Calculated properties

Compound  System  Theory  Remark  Result
fragmentation of adsorbed Al(CH3)3Br into Al(CH3)2Br and CH3 adspecies on Al-terminated Al3Ti(110)  -  RPBE//rev-vdW-DF2  this method puts whole depositions too far uphill; an adsorbate has partly split  energy of reaction with all species adsorbed separately -0.17 eV
amorphous HfO2 with 6.7 OH per nm²  reaction MoO2Cl2 → MoO2Cl* + Cl* at a full inhibitor layer of (dimethylamino)trimethylsilane (bound by SiMe3(NMe2) + H* → SiC3H9* + C2H7N; 2.5 per nm²), 1.19 nm² cell  HSE06-D3(BJ)//r²SCAN+rVV10  not checked against measurements; in the adsorbed product the ligand only bridges to the surface; one patch of a glass that a learned potential made  reaction energy from the separated reactants to the adsorbed products -0.76 eV
clean C54-TiSi2(001)  reaction HfCl4 → HfCl3* + Cl* at a full inhibitor layer of (dimethylamino)trimethylsilane (bound by SiMe3(NMe2) → SiC3H9* + C2H6N*; 1.3 per nm²), 1.57 nm² cell  optB88-vdW//r²SCAN+rVV10  not checked against measurements; the inhibitors move aside, over an unknown barrier; the slab has a lower form  reaction energy from the separated reactants to the adsorbed products -2.47 eV
bond scission of adsorbed MoO(CH3)Cl that gives MoO(CH3)* and Cl* on molybdenum (110)  -  RPBE//rev-vdW-DF2  this method puts whole depositions too far uphill  energy of reaction with all species adsorbed separately -0.59 eV
cyclo[C(C(CH2)(CH3))CHCHC(CH2)CHCH]* + O* → cyclo[C(C(CH)(CH3))CHCHC(CH2)CHCH]* + OH* on Ru(0001)  -  RPBE//rev-vdW-DF2  not checked against measurements  energy of reaction with all species adsorbed separately 0.45 eV
splitting of adsorbed HI into hydrogen and iodine adatoms on the ruthenium/silicon-terminated (110) face of RuSi with the CsCl crystal structure  -  optB88-vdW//rev-vdW-DF2  not checked against measurements  energy of reaction with all species adsorbed separately -1.24 eV
amorphous Si3N4 with 4.3×10¹⁴ cm⁻² NH2 and 4.3×10¹⁴ cm⁻² NH  reaction [C4H10N]H* + RuO4 → [C4H10N]ORuO2(OH)* at a full inhibitor layer of butylamine (bound by BuNH2 → C4H11N*; 1.7 per nm²), 1.16 nm² cell  optB88-vdW//r²SCAN+rVV10  not checked against measurements; its edge-sharing tetrahedra may be unusually reactive; one patch of a glass that a learned potential made; the slab has a lower form  reaction energy from the separated reactants to the adsorbed products -1.98 eV
CH3C(CH3)NCCH* → CH3C(CH2)NCCH* + H* on Co/Si-terminated CoSi(100)  -  rev-vdW-DF2  not checked against measurements  energy of reaction with all species adsorbed separately -0.05 eV
bare W(110) surface  reaction SiH2(NEt2)2 → SiH(NEt2)2* + H* (SiH2(NEt2)2 = bis(diethylamino)silane) at a full inhibitor layer of butanethiol (bound by BuSH → C4H9* + S* + ½ H2; 2.7 per nm²), less one molecule per cell,, 1.48 nm² cell  optB88-vdW//r²SCAN+rVV10  not checked against measurements  reaction energy from the separated reactants to the adsorbed products -2.84 eV
bare Cu(111) surface  reaction C6H9* + H2 → hexyne + H* at a full inhibitor layer of 3-hexyne (bound by hexyne → C6H9* + ½ H2; 2.7 per nm²), 1.48 nm² cell  r²SCAN+rVV10  this method missed its lab check on layers' densities and losses  reaction energy from the separated reactants to the adsorbed products -1.27 eV; energy of the separated products relative to the separated reactants 0.48 eV; gaseous product desorption energy 1.75 eV
reaction Co(iPr-amd)* → Co* + iPr-amd* on Al/Co-terminated CoAl(110)  iPr-amd: N,N'-diisopropylacetamidinate  RPBE//rev-vdW-DF2  this method puts whole depositions too far uphill; the program warned about an electronic state; may include the slab's own magnetism  energy of reaction with all species adsorbed separately 0.39 eV
elementary step CH2N* → HCN* + H* on the Si-terminated (210) surface of TiSi (cell with b < c < a)  -  RPBE//rev-vdW-DF2  not checked against measurements  energy of reaction with all species adsorbed separately 0.67 eV